compound	space group	case	functional	remark	result	lab value
PdTeI₂	P2₁/m, #11	two-dimensional (2D) nanosheet, 2-layer	optB88-vdW	doubtful: the gap is so narrow that the bands may be crossed or inverted	calculated minimum direct band gap 0.469 eV	-
K₂CuCoH₆	-	(112̄0)-oriented film, ~11 Å thick, indexed on the ordered crystal's axes, outermost H replaced by Cl	HSE	-	calculated minimum direct band gap 1.861 eV	-
GaAl₃As₃Sb	P3m1, #156	-	HISS	-	calculated minimum direct band gap 1.174 eV; hole effective mass (harmonic mean over directions) 0.266 m0	-
PbSnSe₂	P4/nmm, #129	-	HSE03	doubtful: the k-points may have missed a band edge, or a crossing of bands	calculated minimum direct band gap 0.161 eV	-
Rb2NaIrBr6	P-3m1	(10-10) surface, 12.7 Å film	vdW-DF	-	calculated minimum direct band gap 1.951 eV	-
In₂AlAsSb₂	I4̄m2, #119	-	GGA-PBEsol	doubtful: the gap is so narrow that the bands may be crossed or inverted	calculated minimum direct band gap 0.045 eV	-
CaMgSb₂	-	(100)-oriented film, ~9 Å slab cut parallel to {100} of the tetragonal parent structure, with Zn occupying the outermost Mg sites	DFT-LDA	-	calculated minimum direct band gap 0.250 eV	-
ZrTi2SiO8	Cmmm	(100) surface, 9.5 Å film	HISS	-	calculated minimum direct band gap 3.792 eV	-
CaZnP(1 1 0) surface	C2/m, #12	3.7 Å slab	HSE	-	calculated minimum direct band gap 1.251 eV	-
HgMgTe2	R3m	(11-20) surface, 4.6 Å film	HSE06@PBE	-	calculated minimum direct band gap 2.637 eV	-
MgSbSe2I	C2/m	(100) surface, 6.6 Å film	HSEsol	-	calculated minimum direct band gap 1.548 eV	-
KSnBr3	Cmcm	(100) surface, 6.4 Å film	HISS	-	calculated minimum direct band gap 2.107 eV	-
BeZn2Te3	P3m1	(11-20) surface, 8.4 Å film	GGA-PBEsol	-	calculated minimum direct band gap 2.146 eV	-
CoGeTe	Pbca, #61	-	HISS+SOC	-	calculated minimum direct band gap 1.121 eV	band gap = 0.6 eV (orthorhombic, approximate)
RuSbAs	P21/c	(010) surface, 12.8 Å film	HSEsol	-	calculated minimum direct band gap 0.629 eV	-
Cs₂KI₃	-	(112̄0)-oriented film, ~10 Å thick ({110} of the parent cubic lattice), outermost Cs replaced by Rb	SG4	-	calculated minimum direct band gap 3.571 eV	-